Computed values

[DFT (LDA)] 2H-MoTe2 (P63/mmc), As substituting for Mo, 1 in 8 (remark: doubtful: it includes the strain energy of another functional's geometry): ΔE_sub = 2.83 eV
[DFT (r2SCAN)] Ca2Cu4AlGe3 (C222), Au substituting for Cu (site 3 of 3), 1 in 12: ΔE_sub = -0.53 eV